First-principles data

otherwise H-passivated (111) surface of Si, band of the antisymmetric Ge-H stretch of GeH3 bonded to Si (2 modes per cell) at the reacting site after the step GeH4(g) → GeH3* + H* (at two neighbouring top atoms (bare Si and bare Si)), 1.2 nm² per periodic cell by r²SCAN+rVV10 (remark: not checked against measurements; this method's intensities are noisy on Si and Ge, and weak ones by twofold or more; the product may have lower forms) -> integrated IR absorption intensity per cell, polarised along the surface normal 1.2 km/mol